Calculated properties

monoclinic As4Tc in #9 by DFT-r2SCAN -> mass per unit volume 6.80 g cm⁻³, energy relative to the most stable decomposition products -14 meV/atom, E_coh per atom 3.73 eV/atom
monoclinic CGa2 in #5 by DFT-r2SCAN -> mass per unit volume 5.29 g cm⁻³, energy relative to the most stable decomposition products 30 meV/atom, E_coh per atom 4.40 eV/atom, total density of states (TDOS) at E_F 0.14 per eV per atom
tetragonal CaNaSb in #129 by DFT-r2SCAN -> mass per unit volume 3.49 g cm⁻³, energy relative to the most stable decomposition products 14 meV/atom, E_coh per atom 2.85 eV/atom
Rh5As4P in Pmc21 by r2SCAN+rVV10 -> mass per unit volume 9.27 g cm⁻³, energy relative to the most stable decomposition products 81 meV/atom, E_coh per atom 5.05 eV/atom, total density of states (TDOS) at E_F 0.43 per eV per atom
tetragonal Ga2HfIn in #115 by DFT-r2SCAN -> mass per unit volume 9.29 g cm⁻³, energy relative to the most stable decomposition products 37 meV/atom, E_coh per atom 3.95 eV/atom, total density of states (TDOS) at E_F 0.29 per eV per atom
MnPd4H in P4/mmm by DFT-r2SCAN -> mass per unit volume 10.35 g cm⁻³, energy relative to the most stable decomposition products 11 meV/atom, E_coh per atom 3.94 eV/atom, total density of states (TDOS) at E_F 0.47 per eV per atom
CdI2-type germanium(IV) sulfide by vdW-DF-cx -> mass per unit volume 3.88 g cm⁻³, energy relative to the most stable decomposition products 60 meV/atom; vs measured: GeS2 (orthorhombic, Fdd2): density = 3.01 g/cm³ (298 K)
FeScRuO5 in Cc by r2SCAN+U -> mass per unit volume 5.26 g cm⁻³, energy relative to the most stable decomposition products 70 meV/atom
MgMnO2 in I41/amd by r2SCAN+U -> mass per unit volume 4.54 g cm⁻³
monoclinic Ge3Ti in #11 by DFT-r2SCAN -> mass per unit volume 5.76 g cm⁻³, energy relative to the most stable decomposition products 76 meV/atom, E_coh per atom 4.34 eV/atom, total density of states (TDOS) at E_F 0.18 per eV per atom
rhombohedral GdIn2O4 in #166 by DFT-r2SCAN -> mass per unit volume 7.16 g cm⁻³, energy relative to the most stable decomposition products 148 meV/atom, E_coh per atom 5.17 eV/atom
tetragonal Ni4S2Sc in #136 by DFT-r2SCAN -> mass per unit volume 6.76 g cm⁻³, energy relative to the most stable decomposition products 209 meV/atom, E_coh per atom 4.71 eV/atom, total density of states (TDOS) at E_F 0.70 per eV per atom
orthorhombic BaGeO6S in #63 by DFT-r2SCAN -> mass per unit volume 4.50 g cm⁻³, energy relative to the most stable decomposition products 276 meV/atom, E_coh per atom 4.84 eV/atom
Sc2S5 in P-1 by r2SCAN+rVV10 -> mass per unit volume 2.44 g cm⁻³, energy relative to the most stable decomposition products 52 meV/atom, E_coh per atom 4.93 eV/atom
rhombohedral H6LaRh in #166, NM calculation by DFT-r2SCAN -> mass per unit volume 5.37 g cm⁻³, E_coh per atom 3.38 eV/atom
ScV2Ge in P4/mmm by DFT-r2SCAN -> mass per unit volume 5.35 g cm⁻³, energy relative to the most stable decomposition products 45 meV/atom, E_coh per atom 4.79 eV/atom, total density of states (TDOS) at E_F 0.59 per eV per atom